DFT results

[r²SCAN+rVV10] a single Ni adatom on Cu(100): distance to the nearest Cu atom (at its lowest site) = 2.35 Å, height above the clean surface's outermost atom (at its lowest site) = 1.52 Å, Bader charge (at its lowest site) = 0.01 e, magnitude of its Hirshfeld spin moment (at its lowest site) = 0.94 μB